We ran rev-vdW-DF2 on Sn2Ge2SSe3 (space group Pm) (2 + 2 superlattice) and found that its enthalpy of formation is -0.37 eV per atom.
We ran SevenNet-0+D3(BJ) (machine-learned potential) on ZrHfSSe$_3$ (space group Pm, monoclinic) and found that its enthalpy of formation is -1.43 eV per atom.
In the lab, WTe2 (Pmn21) shows a formation enthalpy of -38 kJ/mol (single crystal, 298.15 K, fluorine combustion calorimetry). We ran r2SCAN on 2H-WTe2 (space group P63/mmc) (remark: doubtful: it includes the strain energy of another functional's geometry) and found that its enthalpy of formation is -0.11 eV per atom.
We ran TM on Cu$_2$LaMg (space group P6$_3$/mmc, hexagonal) (remark: doubtful: it includes the strain energy of another functional's geometry) and found that its enthalpy of formation is -0.08 eV per atom.
When PdNiGe (space group P4/nmm) is calculated with LDA (remark: doubtful: it includes the strain energy of another functional's geometry), the enthalpy of formation is -0.50 eV per atom.
We ran LDA on TlRbF$_2$ (space group Pmma, orthorhombic) (4/4 superlattice) (remark: doubtful: it includes the strain energy of another functional's geometry) and found that its enthalpy of formation is -2.45 eV per atom.
We ran r2SCAN on AlHf$_3$ (space group Pmmn, orthorhombic) and found that its enthalpy of formation is -0.23 eV per atom.
When HfZrB4 (space group P6/mmm) (1 + 1 superlattice) is calculated with PET-OMat-S (machine-learned potential), the enthalpy of formation is -1.00 eV per atom.
We ran vdW-DF2 on Co2InS2 (space group I4/mmm) (remark: doubtful: it includes the strain energy of another functional's geometry) and found that its enthalpy of formation is -0.19 eV per atom.
When AuTi$_3$ (space group P4/mmm, tetragonal) is calculated with RPA@r²SCAN, the enthalpy of formation is -0.24 eV per atom.
When InNi$_4$Y (space group F-43m, cubic) is calculated with r2SCAN, the enthalpy of formation is -0.38 eV per atom.
We ran SevenNet-0 (machine-learned potential) on Co$_4$Ir$_2$MoNb (space group C2, monoclinic) (2/2 superlattice) and found that its enthalpy of formation is -0.21 eV per atom.
When SnZrGe$_2$O$_8$ (space group Cmmm, orthorhombic) (1/1 superlattice) is calculated with MACE-MPA-0 (machine-learned potential), the enthalpy of formation is -2.14 eV per atom.
We ran SOGGA on gamma′-Co$_3$Ti and found that its enthalpy of formation is -0.28 eV per atom.
We ran HSE06 on Pt$_6$PdCoGe$_4$ (space group Pm, monoclinic) and found that its enthalpy of formation is -0.43 eV per atom.
We ran PBEsol on Fe$_2$SiSe (space group Cmcm, orthorhombic) and found that its enthalpy of formation is -0.19 eV per atom.